formula & space group & case & functional & remark & result \\
\hline
ZrSnS$_2$Se$_2$ & Pmn2$_1$ & freestanding sheet, 2 ML & HISS & doubtful & ionization potential 6.95 eV \\
V3CoNi2 & P4/mmm & (110) surface, 5.3 Å film & r2SCAN meta-GGA & - & work function 4.43 eV \\
Cu$_4$GaTe$_5$ & R3m & - & r2SCAN meta-GGA & - & lattice constant a 4.184 Å; lattice constant c 51.22 Å; density 6.171 g/cm³; mean distance to the nearest neighbour 2.544 Å; shortest distance between two atoms 2.520 Å \\
CsCdInP$_2$ & C2/m & point defect S$_\text{P}$ (3-fold site), substituted fraction x = 1/12 & r2SCAN+D4+SOC & - & substitution energy -0.76 eV \\
Na$_6$CdGe$_2$ & C2/m & - & r2SCAN meta-GGA & - & lattice constant a 10.04 Å; lattice constant b 5.191 Å; lattice constant c 9.166 Å \\
MgLaSn & I4/mmm & (100) surface, 4.5 Å film & SOGGA & doubtful: it includes the strain energy of another functional's geometry & surface energy 1.09 J/m2 \\
Hf$_5$S$_8$Se$_2$ & C2/m & freestanding sheet, 1 ML & HSE06+D3(BJ) & - & electron affinity 4.85 eV \\
Sc$_2$TaNbGe$_2$ & P-4m2 & - & r2SCAN meta-GGA & - & formation energy -0.70 eV/atom \\
monoclinic AlNbO4 & C2/m & Fe substituting for Al, 12.5% Fe & HSE06 hybrid DFT & - & lattice constant a 12.16 Å; lattice constant b 3.771 Å; lattice constant c 6.482 Å; mean distance from the doped site to its 6 nearest neighbours 1.997 Å; change in volume per atom 1.108 % \\
PdIn & Pm-3m & point defect As$_\text{In}$, substituted fraction x = 1/16 & BEEF-vdW & - & density of states within about 0.4 eV of the Fermi level 0.339 states/eV per atom \\
Ge$_3$Si & P3m1 & point defect P$_\text{Si}$ (site 1 of 4), substituted fraction x = 1/12 & r2SCAN+rVV10 & doubtful: it includes the strain energy of another functional's geometry & substitution energy 0.46 eV \\
CdHg4SSe4 & I-4m2 & - & DFT (PBEsol) & - & formation energy -0.27 eV/atom \\
MgCuP & P6$_3$mc & - & HSE12s & - & computed smallest direct gap 1.263 eV \\
ScSi$_2$TaO$_8$ & I-4 & neutral point defect O$_\text{i}$, 24-atom host supercell, chemical potentials taken from the elemental phases & HSE06 hybrid DFT & doubtful: it includes the strain energy of another functional's geometry & formation energy 3.02 eV \\
Ga$_4$Al$_4$P$_7$As & R3m & point defect Si$_\text{Al}$ (site 4 of 4), substituted fraction x = 1/12 & r2SCAN meta-GGA & doubtful & net spin moment of the cell 0.152 μB; largest spin moment on one atom 0.021 μB \\
La$_2$Pt$_4$GaAl$_3$ & P-4m2 & neutral point defect V$_\text{Al}$ (5-fold site), 40-atom host supercell, chemical potentials taken from the elemental phases & r2SCAN meta-GGA & doubtful & formation energy 2.23 eV \\
Cu$_3$Sn & I4/mmm & point defect Au$_\text{Cu}$ (site 2 of 2), substituted fraction x = 1/24 & r2SCAN+rVV10 & - & density of states within about 0.4 eV of the Fermi level 0.256 states/eV per atom \\
wurtzite gallium monoarsenide & - & point defect Bi$_\text{Ga}$, substituted fraction x = 1/18 & r2SCAN meta-GGA & - & lattice constant a 4.029 Å; lattice constant c 6.662 Å; mean distance from the doped site to its 4 nearest neighbours 2.795 Å; change in volume per atom 2.931 % \\
ScIn2AlN4 & P3m1 & Sn substituting for Al, 1 in 4 & r2SCAN meta-GGA & - & lattice constant a 3.474 Å; lattice constant c 11.02 Å; mean distance from the doped site to its 4 nearest neighbours 2.182 Å; change in volume per atom 2.650 % \\
Cd$_3$HgS$_2$Te$_2$ & Amm2 & - & AK13 & - & computed widest gap near the Fermi level 1.221 eV; computed gap between filled and empty levels 1.221 eV \\
tantalum disilicide & P3$_1$12 & point defect Ag$_\text{Ta}$, substituted fraction x = 1/9 & DFT (PBEsol) & - & density of states within about 0.4 eV of the Fermi level 0.309 states/eV per atom \\
CdAs$_{2}$ (cadmium diarsenide) & I4$_{1}$22 & Br replacing As, 1 in 16 & DFT (PBEsol) & - & substitution energy 0.59 eV \\
Y$_2$Pt$_8$P & Cm & neutral point defect O$_\text{i}$, 33-atom host supercell, chemical potentials taken from the elemental phases & MS-B86bl & doubtful: it includes the strain energy of another functional's geometry & formation energy -0.90 eV \\
CsMnBiCl6 & P312 & neutral Cs interstitial, 27-atom cell & DFT (PBEsol) & - & net spin moment of the cell 14 μB; largest spin moment on one atom 4.361 μB \\